When monoclinic As4Se2S3 (C2/c) is calculated with r²SCAN+D4, the energy per unit area required to peel a layer from the bulk is 17.0 meV Å⁻² and the exfoliation energy E_exf (dispersion term omitted) is 6.95 meV Å⁻².
We ran r2SCAN on rhombohedral Ti2TaMo2 (R-3m) and found that its ρ_calc is 9.48 g/cc, its energy relative to competing phases is -5 meV atom⁻¹, its cohesive energy Ec is 5.85 eV atom⁻¹ and its density of states at the Fermi level is 1.10 per eV per atom.
We ran a search for surface states (r²SCAN) on Cu2HgSiTe2Se2 (C2) (remark: a narrow gap among heavy atoms, without spin-orbit coupling) and found that its calculated extent of unoccupied surface states into the band gap is 0.00 eV, its calculated intrusion of filled surface bands into the bulk gap is 0.00 eV and its calculated combined extension of occupied and unoccupied surface states into the gap is 0.00 eV.
When the (2-12) face of triclinic Mo2AlGe3 (P1) is calculated with r2SCAN, the E_surf is 1.74 J/m2.
We ran the study of a defect (r²SCAN, along one configuration coordinate) on Si on N's site in CuBC4N4 (P-43m) and found that its full width at half-maximum (FWHM) of the defect-related PL band at 300 K is 0.16 eV.
We ran PBEsol on a dilute Co solute in hexagonal Nb5Si3 (P63/mcm) and found that its Si-site substitutional solution enthalpy of Co is 0.17 eV, its ΔH_sol(Co on Si site) at saturation is 0.93 eV and its ΔV per Co-for-Si substitution is -1.7 Å^3.
We ran r2SCAN on monoclinic Sc6GeS3 (P21/m) and found that its bulk modulus is 85 GPa.
We ran r2SCAN on orthorhombic Cs2HfAs2O8 (Pnma) and found that its atomic volume is 21.3 Å3/atom.